Calculated properties

Task: estimate the r2SCAN+rVV10 result for an Al_W center in α-tungstic oxide (P4/ncc, #130) (1 in 8).
Answer: total spin magnetic moment of the cell 3 Bohr magnetons and largest atomic spin magnetic moment 1.187 Bohr magnetons

Task: estimate the LDA result for CrB-type HfPt.
Answer: density of electronic states g(E) within roughly 0.4 eV on either side of the Fermi level 0.498 states/eV per atom

Task: estimate the r2SCAN+SOC result for a V_Hf⁰ center (site 3 of 3) in hafnium zirconium nitride Hf₅ZrN₅ (C2/m, #12) (33-atom cell).
Answer: density of electronic states g(E) within roughly 0.4 eV on either side of the Fermi level 0.337 states/eV per atom

Q: What does r2SCAN+SOC give for the (1 0 1) surface plane of intermetallic LaSc₂In₃ (P4/mmm, #123) (10.3 Å film)?
A: The surface formation energy is 1.10 J/m².

Q: What does optB86b-vdW give for a Ge_N center (6-fold site) in zinc hafnium nitride ZnHfN₂ (P3m1, #156) (1 in 18) (remark: doubtful: it includes the strain energy of another functional's geometry)?
A: The ΔE_sub is 4.63 eV.

Q: What does r²SCAN give for an Agᵢ⁰ center in silver copper tin selenide Ag₂CuSnSe₄ (I4̄, #82) (32-atom cell)?
A: The density of electronic states g(E) within roughly 0.4 eV on either side of the Fermi level is 0.481 states/eV per atom.

Task: estimate the HSE06 result for a V_Se⁰ center (site 8 of 8) in lead cadmium tin selenide Pb₄Cd₃SnSe₈ (Pm, #6) (32-atom cell, from the pure elements) (remark: doubtful: it includes the strain energy of another functional's geometry).
Answer: defect formation energy 2.10 eV

Task: estimate the PBEsol result for the (010) surface of La2WN4 (Fddd) (8.0 Å film).
Answer: ionization energy 4.29 eV

Task: estimate the r²SCAN result for a Zn_Nb center in intermetallic Nb₃Au (Pm3̄n, #223) (1 in 24).
Answer: density of electronic states g(E) within roughly 0.4 eV on either side of the Fermi level 1.023 states/eV per atom

Task: estimate the PBEsol result for a neutral Sb-on-Sc antisite in ScHfSb (P4/nmm) (24-atom cell).
Answer: density of electronic states g(E) within roughly 0.4 eV on either side of the Fermi level 0.802 states/eV per atom

Task: estimate the r²SCAN result for the (100) surface of RhGa3 (P42/mnm) (9.7 Å film).
Answer: density of electronic states g(E) within roughly 0.2 eV on either side of the Fermi level 0.402 states/eV per atom

Task: estimate the HSE06 result for Cu2ZnSnS4 (I-42m).
Answer: calculated largest energy gap near the Fermi level 1.271 eV and calculated HOMO-LUMO energy gap ΔEHL 1.271 eV

Task: estimate the r2SCAN+D3(BJ) result for a Pt_Mg⁰ center in intermetallic MgSc₃Pt₂ (Pmc2₁, #26) (24-atom cell, from the pure elements).
Answer: defect formation energy -0.57 eV

Q: What does r²SCAN give for the (0 0 1) surface plane of CdZnGe₂O₆ (C2/c, #15) (5.3 Å film)?
A: The calculated smallest direct gap is 1.451 eV.

Experimentally, undoped Cu2CdSiS4 (orthorhombic, Pmn21) has a band gap of 2.45 eV.
Task: estimate the HSE03 result for a Bi_Cu center in Cu₂CdSiS₄ (Pmn2₁, #31) (12.5% Bi).
Answer: calculated largest energy gap near the Fermi level 1.285 eV and calculated HOMO-LUMO energy gap ΔEHL 1.285 eV

Task: estimate the HSE12 result for a Pdᵢ⁰ center in intermetallic PdIn₂ (I4/mcm, #140) (24-atom cell).
Answer: density of electronic states g(E) within roughly 0.4 eV on either side of the Fermi level 0.322 states/eV per atom

Q: What does PBEsol give for a (010) film of intermetallic BaRh₂In₅ (about 8 Å thick (on the ordered crystal's own axes), with Mg for the outermost In)?
A: The electron work function is 3.29 eV.

Task: estimate the PBEsol result for a Cu_Pt center (next to 3 Al and 5 Ru) in intermetallic Ru₃Pt₄NiAl₄ (Cm, #8) (1 in 12).
Answer: ΔE_sub 1.19 eV

Q: What does rev-vdW-DF2 give for a Bi_Nb center in hafnium niobium telluride HfNbTe₄ (P3̄m1, #164) (1 in 4) (remark: doubtful: it includes the strain energy of another functional's geometry)?
A: The ΔE_sub is 1.71 eV.

Task: estimate the vdW-DF3-opt1 result for the (1 1 0) surface plane of intermetallic NiBi₂ (Pa3̄, #205) (4.6 Å film) (remark: doubtful: the average over energy may be far from the value at the Fermi level itself, and can even change the other way).
Answer: density of electronic states g(E) within roughly 0.4 eV on either side of the Fermi level 0.586 states/eV per atom

Q: What does r²SCAN give for a v_Hf⁰ center (next to 3 Hf, 1 Nb and 12 V) in intermetallic Hf₃NbV₈ (Cm, #8) (36-atom cell)?
A: The mean outward displacement of first-shell atoms from the defect site is 0.100 Å and the maximum displacement of a host atom from its unrelaxed position is 0.185 Å.

Q: What does r²SCAN give for the (1 0 0) surface plane of intermetallic Ag₂Zn₈Ga (C2/m, #12) (20.1 Å film) (remark: doubtful)?
A: The density of electronic states g(E) within roughly 0.2 eV on either side of the Fermi level is 0.265 states/eV per atom.

Q: What does LDA+U give for CuZn₂P₂O₈ (P1̄, #2)?
A: The largest atomic spin magnetic moment is 0.687 Bohr magnetons.

Task: estimate the PBEsol result for the (001) surface of AgAl3 (Pmmn) (11.1 Å film).
Answer: electron work function 4.25 eV